Calculations on aqueous-phase [Ge(C₆H₆O₇)(OH)₂(H₂O)] (trigonal bipyramidal, singlet, ligand bound by 1 alcohol O and 1 carboxyl O, protonated at carboxyl O ×2; ligand, in any protonation state: citrate) with ωB97M-V/SMD//B3LYP-D4 with no outer waters yield an IAO partial charge of Ge of 1.75 e, an intrinsic atomic orbital charge on the citrate ligand of -1.11 e, an average IAO charge per hydroxide ligand of -0.44 e, an IAO charge on the water ligand of 0.24 e and a highest IAO charge on any H atom of 0.455 e.